## gaseous WCl4Br, name: bromotetrachlorotungsten
B2GP-PLYP-D3(BJ)//ωB97X-D3(BJ) results
remark: not checked against measurements
vertical ionization energy: 8.35 eV
adiabatic ionization energy: 8.30 eV
vertical electron affinity: 3.00 eV
adiabatic electron affinity: 3.29 eV
anion vertical detachment energy: 3.46 eV

## gaseous Bi(vinyl)3, name: trivinylbismuth
r²SCAN-D4//ωB97X-D3(BJ) results
remark: not checked against measurements
vertical ionization energy: 8.20 eV
adiabatic ionization energy: 7.78 eV

## gaseous SnOBr, name: bromooxotin
r²SCAN-D4//ωB97X-D3(BJ) results
remark: not checked against measurements
vertical ionization energy: 9.79 eV
adiabatic ionization energy (the cation is rearranged): 8.47 eV
vertical electron affinity: 2.80 eV
adiabatic electron affinity: 3.20 eV
anion vertical detachment energy: 3.40 eV

## gaseous YCl2(OMe), name: dichloro(methoxo)yttrium
PBE0-D3(BJ)//ωB97X-D3(BJ) results
remark: not checked against measurements
vertical ionization energy: 10.13 eV
adiabatic ionization energy: 9.58 eV
vertical electron affinity: 1.00 eV
adiabatic electron affinity: 1.12 eV
anion vertical detachment energy: 1.32 eV

## gaseous LaI2(OH), name: hydroxodiiodolanthanum
CCSD(T)//ωB97X-D3(BJ) results
remark: not checked against measurements
vertical ionization energy: 9.22 eV
adiabatic ionization energy (the cation is rearranged): 8.36 eV
adiabatic electron affinity: 1.34 eV

## gaseous V(SiH3)3, name: tris(silyl)vanadium
PBE0-D3(BJ)//ωB97X-D3(BJ) results
remark: not checked against measurements
vertical ionization energy: 7.01 eV
adiabatic ionization energy (the cation is rearranged): 5.63 eV
vertical electron affinity: 1.13 eV
adiabatic electron affinity: 2.63 eV
anion vertical detachment energy: 3.19 eV

## gaseous TeBr, name: tellurium monobromide
B2GP-PLYP-D3(BJ)//ωB97X-D3(BJ) results
remark: not checked against measurements
vertical ionization energy: 8.64 eV
adiabatic ionization energy: 8.63 eV
vertical electron affinity: 2.14 eV
adiabatic electron affinity: 2.28 eV
anion vertical detachment energy: 2.31 eV

## gaseous RuCl3(NH2), name: amidotrichlororuthenium
r²SCAN-D4//ωB97X-D3(BJ) results
remark: not checked against measurements
vertical ionization energy: 8.56 eV
adiabatic ionization energy: 8.48 eV
vertical electron affinity: 1.95 eV

## gaseous PH2(NEtMe), name: (ethylmethylamino)phosphine
B2GP-PLYP-D3(BJ)//ωB97X-D3(BJ) results
remark: not checked against measurements
vertical ionization energy: 8.53 eV
adiabatic ionization energy: 7.66 eV

## gaseous LaCl2(OiPr), name: dichloro(isopropoxo)lanthanum
PBE0-D3(BJ)//ωB97X-D3(BJ) results
remark: not checked against measurements
vertical ionization energy: 9.57 eV
adiabatic ionization energy: 8.94 eV
vertical electron affinity: 0.99 eV
adiabatic electron affinity: 1.04 eV
anion vertical detachment energy: 1.20 eV

## gaseous TaCl4Br, name: bromotetrachlorotantalum
B2GP-PLYP-D3(BJ)//ωB97X-D3(BJ) results
remark: not checked against measurements
vertical ionization energy: 10.72 eV
adiabatic ionization energy: 9.79 eV
vertical electron affinity: 2.23 eV
adiabatic electron affinity: 2.48 eV
anion vertical detachment energy: 2.69 eV

## gaseous Mo(OH)2, name: dihydroxomolybdenum
ωB97M-V//ωB97X-D3(BJ) results
remark: not checked against measurements
vertical ionization energy: 7.82 eV
adiabatic ionization energy: 7.06 eV
vertical electron affinity: 0.69 eV
adiabatic electron affinity: 0.84 eV
anion vertical detachment energy: 0.94 eV

## gaseous CoOI, name: iodooxocobalt
PBE0-D3(BJ)//ωB97X-D3(BJ) results
remark: not checked against measurements; includes a large, rough spin-orbit shift
vertical ionization energy: 9.70 eV

## gaseous PbMe, name: methyllead
r²SCAN-D4//ωB97X-D3(BJ) results
remark: not checked against measurements
vertical ionization energy: 6.86 eV
adiabatic ionization energy: 6.85 eV
vertical electron affinity: 0.73 eV
adiabatic electron affinity: 0.78 eV
anion vertical detachment energy: 0.80 eV

## gaseous TMCTS, name: 2,4,6,8-tetramethylcyclotetrasiloxane
PBE0-D3(BJ)//ωB97X-D3(BJ) results
vertical ionization energy: 9.56 eV
adiabatic ionization energy: 9.20 eV

## gaseous CBr3I, name: tribromoiodomethane
B2GP-PLYP-D3(BJ)//ωB97X-D3(BJ) results
vertical ionization energy: 9.55 eV

## gaseous PtO3, name: platinum trioxide
PBE0-D3(BJ)//ωB97X-D3(BJ) results
remark: not checked against measurements; the double hybrid and the other functionals disagree
vertical ionization energy: 11.01 eV

## gaseous CF3CHF, name: 1,2,2,2-tetrafluoroethyl radical
r²SCAN-D4//ωB97X-D3(BJ) results
remark: not checked against measurements
vertical ionization energy: 10.37 eV
vertical electron affinity: 0.41 eV
anion vertical detachment energy: 2.09 eV

## gaseous SO2I2, name: diiododioxosulfur
r²SCAN-D4//ωB97X-D3(BJ) results
remark: not checked against measurements
vertical ionization energy: 9.66 eV
adiabatic ionization energy (the cation is in loosely held pieces): 8.18 eV
vertical electron affinity: 2.29 eV
adiabatic electron affinity: 3.60 eV
anion vertical detachment energy: 3.91 eV

## gaseous EtPO3H2, name: ethylphosphonic acid
CCSD(T)//ωB97X-D3(BJ) results
vertical ionization energy: 10.99 eV

## gaseous GeH2F, name: fluorogermyl radical
ωB97M-V//ωB97X-D3(BJ) results
remark: not checked against measurements
vertical ionization energy: 9.26 eV
adiabatic ionization energy: 8.21 eV
vertical electron affinity: 1.35 eV
adiabatic electron affinity: 2.05 eV
anion vertical detachment energy: 2.56 eV

## gaseous AlMeF2, name: difluoro(methyl)aluminium
ωB97M-V//ωB97X-D3(BJ) results
vertical ionization energy: 11.99 eV
adiabatic ionization energy: 10.76 eV

## gaseous C2F5, name: pentafluoroethyl radical
r²SCAN-D4//ωB97X-D3(BJ) results
remark: not checked against measurements
vertical ionization energy: 10.58 eV
vertical electron affinity: 0.48 eV
anion vertical detachment energy: 2.56 eV

## gaseous CrO2, name: chromium dioxide
r²SCAN-D4//ωB97X-D3(BJ) results
remark: not checked against measurements; the double hybrid and the other functionals disagree
vertical ionization energy: 10.01 eV

## gaseous SiEtCl3, name: trichloro(ethyl)silane
B2GP-PLYP-D3(BJ)//ωB97X-D3(BJ) results
remark: not checked against measurements
vertical ionization energy: 11.09 eV
adiabatic ionization energy: 10.11 eV
anion vertical detachment energy: 2.45 eV

## gaseous NClBr, name: bromochloronitrogen
ωB97M-V//ωB97X-D3(BJ) results
remark: not checked against measurements
vertical ionization energy: 9.99 eV
adiabatic ionization energy: 9.79 eV
vertical electron affinity: 1.73 eV
adiabatic electron affinity (the anion is in loosely held pieces): 2.28 eV

## gaseous TaCl4(StBu), name: (tert-butanethiolato)tetrachlorotantalum
B2GP-PLYP-D3(BJ)//ωB97X-D3(BJ) results
remark: not checked against measurements
vertical ionization energy: 9.64 eV
adiabatic ionization energy: 8.50 eV
vertical electron affinity: 2.13 eV
adiabatic electron affinity: 2.39 eV
anion vertical detachment energy: 2.59 eV

## gaseous GeO(OH)2, name: dihydroxooxogermanium
PBE0-D3(BJ)//ωB97X-D3(BJ) results
remark: not checked against measurements
vertical ionization energy: 10.51 eV
adiabatic ionization energy: 10.08 eV
vertical electron affinity: 0.39 eV
adiabatic electron affinity: 1.48 eV
anion vertical detachment energy: 2.78 eV

## gaseous TaO(OH), name: hydroxooxotantalum
r²SCAN-D4//ωB97X-D3(BJ) results
remark: not checked against measurements
vertical ionization energy: 7.58 eV
adiabatic ionization energy: 7.46 eV
vertical electron affinity: 0.95 eV
adiabatic electron affinity: 1.14 eV
anion vertical detachment energy: 1.38 eV

## gaseous ZnCl(NEtMe), name: chloro(ethylmethylamido)zinc
ωB97M-V//ωB97X-D3(BJ) results
remark: not checked against measurements
vertical ionization energy: 7.99 eV
adiabatic ionization energy: 7.78 eV
adiabatic electron affinity: 0.50 eV
anion vertical detachment energy: 1.82 eV

## gaseous C2H5, name: ethyl radical
PBE0-D3(BJ)//ωB97X-D3(BJ) results
remark: not checked against measurements
vertical ionization energy: 8.60 eV

## gaseous SiF3(OH), name: trifluoro(hydroxy)silane
PBE0-D3(BJ)//ωB97X-D3(BJ) results
remark: not checked against measurements
vertical ionization energy: 13.54 eV
adiabatic ionization energy: 12.66 eV